DFT results

Compound  System  Functional  Remark  Shortest O_ads–Ta_surf bond distance [Å]
CO2 on clean Ta-terminated θ-TaN(0001)  non-dissociative adsorption, θ = 1.12 nm⁻²  rev-vdW-DF2  the surface is metastable, as it has a lower form; at best metastable, as a reacted form is lower in r2SCAN+rVV10  2.03